Q: What does LAK with a full core hole on r2SCAN geometries give for an O atom (neighbours Ga at 1.93 Å (which has 4 O), In at 2.16 Å (5 O), In at 2.17 Å (6 O), In at 2.34 Å (6 O); 2.5 Å from the defect) at an O vacancy (charge 0; the missing O was bonded to 3 In and 1 Ga; nearest metals In at 1.8 Å, In at 2.0 Å, In at 2.2 Å, Ga at 2.4 Å and Ga at 3.3 Å) in amorphous InGaZnO4 (remark: such values missed their lab check; a learned potential made the glass)?
A: The oxygen K-edge absorption threshold shift ΔE relative to the same atom in the absence of the defect is -0.44 eV and the ΔE_centroid (O K-edge XAS, relative to the same atom without the defect) is -0.18 eV.

Task: estimate the r2SCAN with a full core hole result for an O atom (neighbours In at 2.10 Å (which has 5 O), In at 2.10 Å (5 O), In at 2.10 Å (5 O); 3.16 Å from the defect) at an O vacancy (charge +2; the missing O was bonded to 3 In; nearest metals In at 2.1 Å, In at 2.1 Å, In at 2.3 Å, In at 3.5 Å and In at 3.6 Å) in In2O3 in the amorphous phase (remark: such values missed their lab check; a learned potential made the glass; includes a lasting rearrangement of the glass).
Answer: oxygen K-edge absorption threshold shift ΔE relative to the same atom in the absence of the defect 0.02 eV and ΔE_centroid (O K-edge XAS, relative to the same atom without the defect) 0.01 eV